Calculated properties

We ran RPBE on Bi4 Sb3 Te1(100) surface [Pm] and found that its surface energy is 0.07 J/m².

When Cu1 Mg1 Te3 Zn1(11-8) surface [C2/m] is calculated with r2SCAN+rVV10, the surface energy is 0.28 J/m².

We ran DFT-r2SCAN on H1 N1 Th1(0001) surface [R-3m] and found that its surface energy is 0.49 J/m².

We ran DFT-r2SCAN on Co2 Ni1 Pt3(001) surface [C2/m] and found that its surface energy is 1.26 J/m².

When the (10-11) surface of Tl3AsSe3 [R3m] is calculated with r2SCAN+rVV10, the surface energy is 0.26 J/m².

When the (10-17) surface of Ni3MnO6 [R3] is calculated with r2SCAN+U (remark: may be polar), the surface energy is 1.40 J/m².

We ran DFT-r2SCAN on cesium calcium orthophosphate(101) surface [I-4] and found that its surface energy is 0.38 J/m².

We ran DFT-r2SCAN on Co1 Mn3 Si4(11-20) surface [R3] and found that its surface energy is 1.75 J/m².